{"compound": "Si-I", "system": "pair made of a substitutional B atom and a substitutional Se atom, charge 0, spin 1/2, about Cs symmetry, nucleus: Si with 4 Si at 2.36 to 2.37 Å, 5.87 Å from the atom with the most spin, mean of 2 alike", "method": "HSE06 hybrid DFT", "remark": "probably depends on the cell's size; the isotropic part lacks core polarization", "isotropic ²⁹Si hyperfine coupling a [MHz]": -15.6, "axial ²⁹Si hyperfine coupling b (A∥ = a + 2b) [MHz]": -0.41}